AgP₃O₈ in C2/m, substitutional Cd on the Ag site (Cd_Ag), 1 of 4 replaced; DFT-PBEsol; net spin moment of the cell: 1 μB; largest spin moment on one atom: 0.233 μB
ZnVAlO4 in Imma; DFT-r2SCAN; density of states within about 0.4 eV of the Fermi level: 0.197 states/eV per atom; spin polarisation near the Fermi level: 100 %; largest spin moment on one atom: 1.643 μB